dissociation of isolated TiH⁻ to the Ti⁻ + H limit
functional: ωB97M-V//ωB97X-D3(BJ)
remark: not checked against measurements
dissociation energy at 0 K: 2.88 eV

the reactant complex of the gas-phase protolysis HfI4 + N2H4 → Hf(NH2NH)I3 + HI, singlet
functional: r²SCAN-D4//ωB97X-D3(BJ)
remark: not checked against measurements
enthalpy at 298 K relative to the separated reactants: -106.1 kJ/mol